Simulation summary

compound	symmetry	theory	result	measured
BiNi3O6	Cmcm	hybrid DFT (HSE06)	computed smallest valence-to-conduction band separation at the same k-point 1.19 eV	-
NaIrSe2	Fd-3m	DFT (r2SCAN)	computed smallest valence-to-conduction band separation at the same k-point 1.31 eV	-
Mo2O12V3	P-1	DFT (r2SCAN)	computed smallest valence-to-conduction band separation at the same k-point 0.28 eV	-
BrIZr	Pnma	hybrid DFT (HSE06)	computed smallest valence-to-conduction band separation at the same k-point 0.93 eV	-
BaO4W	Cmcm	hybrid DFT (HSE06)	computed smallest valence-to-conduction band separation at the same k-point 6.28 eV	-
Cr3CuO6	R3	r2SCAN+U	computed smallest valence-to-conduction band separation at the same k-point 0.69 eV	-
double perovskite Ba2INaO6	-	hybrid DFT (HSE06)	computed smallest valence-to-conduction band separation at the same k-point 4.56 eV; density 5.94 g/cm^3	-
Cs3GdI6	P-31c	DFT-PBE	computed smallest valence-to-conduction band separation at the same k-point 1.70 eV	-
LaNaO6WZn	C2/m	hybrid DFT (HSE06)	computed smallest valence-to-conduction band separation at the same k-point 4.78 eV	-
Br4K3Rb	Pm-3m	DFT (r2SCAN)	computed smallest valence-to-conduction band separation at the same k-point 4.98 eV	-
Cl3N	Cmc2_1	r2SCAN+D4	computed smallest valence-to-conduction band separation at the same k-point 1.88 eV	-
Mo2O11Pa2	R-3m	hybrid DFT (HSE06)	computed smallest valence-to-conduction band separation at the same k-point 4.64 eV	-
CaF6Si	R-3	PBE0	computed smallest valence-to-conduction band separation at the same k-point 10.51 eV; density 2.50 g/cm^3; energy relative to competing phases -68 meV/atom	CaF6Si (phase not stated): density = 2.66 g/cm³ (291 K)
K2O3Th	C2/m	hybrid DFT (HSE06)	computed smallest valence-to-conduction band separation at the same k-point 5.27 eV	-
Br6ClNbRb2	Fd-3m	hybrid DFT (HSE06)	computed smallest valence-to-conduction band separation at the same k-point 2.46 eV	-
HgO4S	C2	r2SCANh	computed smallest valence-to-conduction band separation at the same k-point 4.07 eV; density 5.44 g/cm^3; energy relative to competing phases 45 meV/atom	HgO4S (rhombic, Pmn21): density = 6.47 g/cm³ (293 K)